Computed values

1. tetragonal P42/nmc phase of Hf0.5Zr0.5O2 with Gd (6.25% of cation sites) and Ti (3.12% of cation sites), charge-balanced by vacancies on 1.56% of the O sublattice, fully relaxed Zr15Hf14Gd2TiO63 supercell, one special quasi-random structure: r²SCAN+rVV10 Born effective charge Z* of Gd (average) 4.07 e, Born effective charge Z* of Hf (average) 5.32 e, Born effective charge Z* of Zr (average) 5.37 e, Born effective charge Z* of Ti (average) 4.93 e, Born effective charge Z* of O (average) -2.67 e